Computed values

Crystal & Symmetry & System & Theory & Remark & Result \\
\hline
BPSG (Si28B6P4O75 model, Si:B:P = 14:3:2) & - & one NO molecule, at one cell's lowest site, centred 3.02 Å from the nearest atom of the undisturbed glass, closest contact N to O 2.90 Å & r2SCAN on r2SCAN+rVV10 geometries & not checked against measurements; the glass is a bond-switching model; the search can miss sites where the gas takes an electron or reacts & dissolution energy (referenced to the free gas, negative if favorable) -0.14 eV \\
amorphous indium gallium zinc oxide with an atomic ratio of In:Ga:Zn = 2:1:2 & - & O atom (neighbours Zn at 1.99 Å (which has 4 O), In at 2.10 Å (5 O), In at 2.17 Å (6 O), In at 2.18 Å (5 O); 2.84 Å from the defect) at an O vacancy (charge +1; the missing O was bonded to 2 In and 1 Zn; nearest metals In at 2.0 Å, In at 2.1 Å, Zn at 2.3 Å, Zn at 2.9 Å and Ga at 3.6 Å) & HSE06 on r2SCAN geometries & not checked against measurements; a learned potential made the glass; it may ionize in a larger cell; this form is never the stable one in HSE06 & isotropic hyperfine interaction constant of the ¹⁷O nucleus -73.0 MHz; ¹⁷O hyperfine principal value (smallest in magnitude) -65.7 MHz; oxygen-17 principal hyperfine parameter A of intermediate magnitude -65.8 MHz; ¹⁷O HFC tensor principal value of greatest magnitude -87.7 MHz \\
gaseous GaOI & - & name: iodooxogallium & ωB97M-V without VV10//ωB97X-D3(BJ) & - & molecular dipole moment 4.73 D \\
the aqueous cleavage of the Si-O bond of Si(OSiH3)F2-OSiH3 (a cluster model of SiO2) by HF & - & 4 further explicit waters, etchant at 1 mol/L, associative path & ωB97M-V/SMD//B3LYP-D4 & this method missed its lab check & fourth transition-state free energy with respect to infinitely separated reactants (silicon–oxygen bond cleavage, 25 °C) 34.3 kJ/mol; Gibbs free energy of the product complex relative to the separated reactants at 25 °C 27.1 kJ/mol \\
free pair of neutral lithium and tungsten atoms & - & lowest electronic state found, relative to the separate atoms & scalar-relativistic Hartree-Fock & not checked against measurements; lacks spin-orbit coupling, which matters here & E_int at R = 2.2 Å 0.528 eV \\
diamond cubic Si & Fd-3m & interstitial Cd, net spin 1 μB at charge +1 and 0 μB at charge 0, in a metastable form at charge +1 & HISS & one charge is never the lowest (negative U); such values missed their lab check & relaxation energy in charge state +1, from the equilibrium geometry of charge state 0 0.26 eV; relaxation energy in charge state 0, from the equilibrium geometry of charge state +1 0.63 eV \\
an O vacancy in amorphous In-Ga-Zn oxide (In:Ga:Zn = 1:3:6) & - & 154-atom sample no. 4 & HSE06 (relaxed in HSE06) & a learned potential made the glass; not checked against measurements; corrected for the glass's own relaxation & migration energy for long-range transport measured from the global-minimum site, charge state +2 1.19 eV \\
lithium-intercalated graphite (LiC6) & - & (0001) top surface, current in that plane and perpendicular to [11-20], single crystal with fully diffuse surfaces & r2SCAN + a Boltzmann size-effect model & not checked against measurements; its bulk resistivity comes from a calculation that missed its lab check & square-wire resistivity at 295 K and 5 nm linewidth 15.6 μΩ·cm; square-wire resistivity at 295 K and 10 nm linewidth 9.09 μΩ·cm; square-wire resistivity at 295 K and 20 nm linewidth 5.74 μΩ·cm \\
zinc-blende GaAs & F-43m & Sb on Ga's site & DD-RSH-CAM & spin-orbit coupling matters here, and is left out & trap level Et − Ev (+/2+) 0.81 eV; trap depth Ec − Et (+/2+) 0.76 eV; trap level Et − Ev (0/+) 1.10 eV; trap depth Ec − Et (0/+) 0.47 eV \\
amorphous InGaZnO4 & - & O atom (neighbours Ga at 1.84 Å (which has 4 O), Zn at 1.95 Å (4 O), In at 2.09 Å (5 O); 2.58 Å from the defect) at an O vacancy holding one H (charge +1; as H on metal; the missing O was bonded to 1 In, 1 Ga and 1 Zn; nearest metals Zn at 2.0 Å, Ga at 2.0 Å, In at 2.5 Å, Ga at 2.7 Å and Ga at 3.1 Å) & LAK on r2SCAN geometries & such values missed their lab check; a learned potential made the glass & oxygen-17 quadrupolar coupling C_Q 4.94 MHz; ηQ 0.38 \\
gas-phase dissociative electron attachment e⁻ + Hf(vinyl)4 → Hf(vinyl)3 + C2H3⁻ & - & - & PBE0-D3(BJ)//ωB97X-D3(BJ) & not checked against measurements & thermochemical reaction threshold ΔE(0 K) 3.05 eV \\
a single Ru adatom on Cu(100) with Co in a quarter of its top layer & - & - & PBEsol & the added element's arrangement is assumed & shortest adatom–Co bond length at the global-minimum site 2.19 Å; vertical adatom height in the most favourable adsorption site, referenced to the clean surface's outermost atom 1.47 Å; Bader charge at the lowest-energy site -0.09 e; magnitude of the adatom's Hirshfeld magnetic moment (spin only) at the lowest-energy site 1.74 μ_B \\
germanium & - & phosphorus substitutional, charge +1, no free-carrier scattering, 1e20 defects/cm³ & r2SCAN + T-matrix and Boltzmann transport & this method missed its lab check on dopants that give free carriers & lattice thermal conductivity at room temperature with defect scattering from the mass difference only 55.2 W m-1 K-1; phonon thermal conductivity at room temperature with defect-induced force-constant changes but no mass difference 56.7 W m-1 K-1 \\
(001)-oriented SnF4 surface & - & ligand transfer F* + SiCl4 → Cl* + SiFCl3, which hands Cl to a top Sn atom (originally bonded to 6 F), 1.65 nm² cell & ωB97M-V//r2SCAN+rVV10 & not checked against measurements & adsorption energy of the unreacted molecule (negative = exothermic) -0.35 eV; reaction energy from the separated reactants to the separated products -0.88 eV; reaction energy to the adsorbed products, referenced to the separated reactants, excluding desorption -1.30 eV; E_des of the gaseous product 0.42 eV \\
Al(111) with a terrace H density of 0.9 per nm² & - & etch step *AlH2 + *H → AlH3(g) (the Al is an adatom, and takes H from the terrace), 1.10 nm² cell & rev-vdW-DF2//r2SCAN+rVV10 & not checked against measurements; a higher saddle may lie on the way; the saddle may be that of another motion & activation barrier 0.00 eV; ETS − E_products(ads) 0.52 eV; overall activation energy with desorption included, taken as the largest climb from any state to a later one 1.32 eV \\
dissociation of adsorbed Cp into adsorbed cyclo[CCHCHCHCH] and an adsorbed H atom on Ni(111) & - & - & optB88-vdW//rev-vdW-DF2 & not checked against measurements & surface reaction energy ΔE, each adsorbate in its own cell 0.72 eV \\
wurtzite beryllium oxide & P6_3mc & lithium substituting for beryllium, in its lowest form at each charge & DD-r2SCAN & not checked against measurements & P_min (q = -1, EF at VBM), lowest principal value of the elastic dipole tensor Pij (P > 0 for expansion) 2.5 eV; elastic dipole P_mid (intermediate eigenvalue, positive for outward expansion of the crystal), charge -1, EF = VBM 9.9 eV; largest elastic dipole eigenvalue at charge -1, Fermi energy at the valence-band maximum (positive if the lattice expands) 9.9 eV \\
clean NiAl(110) slab & - & Si atom (bonded to F and 3 C) of intact adsorbed SiMe3F, coverage 1.08 per nm² & PBEsol ΔSCF on r2SCAN+rVV10 geometries & not checked against measurements; the hole is probably overscreened in this small cell & core-level Si 2p3/2 binding-energy shift (relative to Si bonded to F and 3 C in gaseous SiMe3F, after adding the adsorbate-free surface's work function) -0.16 eV \\
polar orthorhombic hafnia & Pca2_1 & aluminum substituting for hafnium, charge +1, spin 1, about C1 symmetry, nucleus: Hf with 7 O at 2.08 to 2.22 Å, 2.16 Å from the atom with the most spin & DD-PBE0 on HSE06 geometries & a lower, rearranged state exists; the electron may be partly the host's own & atomic spin population (Voronoi partitioning) -0.012 electrons \\
tetragonal (P42/nmc) ZrO2 co-doped with Gd on 12.5% and Ce on 6.25% of the cation sites, with compensating vacancies on 3.12% of the O sites & - & stress-free, one quasi-random Zr26Gd4Ce2O62 cell & LDA & not checked against measurements & mean electronic dielectric constant 5.57 \\
CF2 on the clean rutile TiO2(110) surface & - & coverage 0.87 per nm², intact & r2SCAN+rVV10 & not checked against measurements; depends on the slab's thickness & adsorption energy, defined as E(adsorbate/surface) − E(surface) − E(free adsorbate) -1.66 eV \\
gas-phase reaction Al(CH3CH(CH3)O)(CH3)2 + Si(OH)(NH2)3 → Al(CH3CH(CH3)O)(OSi(NH2)3)(CH3) + CH4 & - & second reactant: a molecular model of a silanol on nitride; surface modeled: silicon nitride & transition-state theory with Eckart tunneling on ωB97M-V//ωB97X-D3(BJ) & not checked against measurements; overstated, as the saddle lies below the reactants & common logarithm of the limiting high-pressure reaction probability per collision at 100 °C -3.8; common logarithm of the limiting high-pressure reaction probability per collision at 200 °C -4.7; common logarithm of the limiting high-pressure reaction probability per collision at 300 °C -5.3; common logarithm of the limiting high-pressure reaction probability per collision at 400 °C -5.6 \\
amorphous indium gallium zinc oxide with an atomic ratio of In:Ga:Zn = 1:2:1 & - & Zn atom (bonded to 4 O; 3.98 Å from the defect) at interstitial H (charge +1; as a hydroxyl; nearest metals In at 2.7 Å, Ga at 2.9 Å, In at 2.9 Å, Ga at 3.2 Å and Ga at 3.3 Å) & HSE06 on r2SCAN geometries & such values missed their lab check; a learned potential made the glass; includes a lasting rearrangement of the glass; the sign means little, as η is near 1 & C_Q (e²qQ/h) of ⁶⁷Zn 13.3 MHz \\
first intermediate in the aqueous cleavage of the Si-N bond of Si(CH3)2(NH2)-NHSiH3 (a cluster model of SiCN) by acid hydrolysis with H3O⁺ & - & 3 further explicit waters, etchant at 1 mol/L, associative path; at this point: adduct & B3LYP-D4/C-PCM & - & Si-N bond distance (bond to the leaving group) 1.771 Å; interatomic distance between Si and O in the new bond 1.782 Å; angle θ between the newly formed bond and the bond to the leaving group (LG) 91 degrees \\
CH3CH(CH2)CH3 adsorbed on Al/Co-terminated CoAl(110) & - & - & rev-vdW-DF2 & this method missed its lab check & formation energy with CH4(g) and H2(g) as reference states 1.97 eV \\
a free-standing (001) film of 12 cation layers cut from polar orthorhombic (Pca21) Hf0.5Zr0.5O2 & - & polar axis c, Hf and Zr in alternate planes, with 2 H2O taken up on each face and 1 × (H⁺ taken off on the positive face and H⁺ added on the negative face) per 26 Å² cell & r2SCAN+rVV10 & not checked against measurements & average Bader charge on the cations of cation plane 7, counting from the surface with positive polarization charge 2.67 e; average Bader charge on the cations of cation plane 8, counting from the surface with positive polarization charge 2.67 e; average Bader charge on the cations of cation plane 9, counting from the surface with positive polarization charge 2.67 e; average Bader charge on the cations of cation plane 10, counting from the surface with positive polarization charge 2.67 e; average Bader charge on the cations of cation plane 11, counting from the surface with positive polarization charge 2.67 e; average Bader charge on the cations of cation plane 12, counting from the surface with positive polarization charge 2.68 e \\
the reaction AlH3Cl* → AlH2Cl* + H* on Ru(0001) & - & - & rev-vdW-DF2 & - & transition-state Al–H bond length for the bond being broken 2.49 Å; magnitude of the TS imaginary frequency with the slab atoms held fixed 438 cm^-1; Bader charge on the adsorbate in the transition state (net) 0.35 e; ΔZPE‡ (forward) -0.06 eV \\
gas-phase dissociative ionization e⁻ + Ru(chd)(CO)3 → Ru(CO)3 + chd⁺ + 2 e⁻ & - & chd: 1,3-cyclohexadiene & B2GP-PLYP-D3(BJ)//ωB97X-D3(BJ) & not checked against measurements & thermochemical reaction threshold ΔE(0 K) 11.00 eV \\
Si0.5Ge0.5(100)-(2×1), with one Cl on each dimer atom & - & etch step (*Si)2GeCl2 + Cl(g) → (*Si)GeCl3 + *Si• (Cl• breaking the Ge-Si back bond, from the Ge side; once the site has reacted with 1 Cl2), at a site where one Ge atom starts bonded to Cl at 2.14, Cl at 2.24, Si at 2.37, Si at 2.46 Å, 1.22 nm² cell & RPBE//r2SCAN+rVV10 & r2SCAN+rVV10 missed its lab check on barriers; includes the strain of a crowded layer; its electronic state is in doubt; one random arrangement of the alloy; semilocal DFT tends to lower or remove radicals' barriers; the etchant has already bound at the start; the path was followed in a higher electronic state; the saddle covers only part of the step; the saddle may be that of another motion & reverse reaction barrier 0.62 eV \\
the aqueous cleavage of the Ti-N bond of Ti(OH)3-NH2 (a cluster model of the oxidised surface of a nitride of Ti) by HF2⁻ & - & 3 further explicit waters, etchant at 1 mol/L, a path on which the metal first binds the new group & LC-ωPBE-D3(BJ)/SMD//B3LYP-D4 & this method missed its lab check; the change with temperature is unreliable; the metal has fewer neighbors than in many solids, so may react far more easily than its film; the metal may hold too few waters; ωB97M-V's barriers on metals are below measured ones & base-10 logarithm of the per-bond Eyring rate in s⁻¹ at 80 °C and an etchant concentration of 1 mol L⁻¹ 8.9 \\
gaseous Rh(hfac)(C2H4)⁻ & - & anion of: (ethylene)(hexafluoroacetylacetonato)rhodium & ωB97M-V//ωB97X-D3(BJ) & - & spin multiplicity of the ground state 2 \\
ionizing electron–Zr(SH)2 collision producing Zr(SH) + SH⁺ + 2e in the gas phase & - & - & PBE0-D3(BJ)//ωB97X-D3(BJ) & not checked against measurements; a ground state's spin is unsure & thermochemical reaction threshold ΔE(0 K) 14.39 eV \\